Crystal, Symmetry, Theory, Remark, Formation energy [eV per atom]
Fr2Ag3I2Br3, C2/m, optB86b-vdW, doubtful: it includes the strain energy of another functional's geometry, -1.05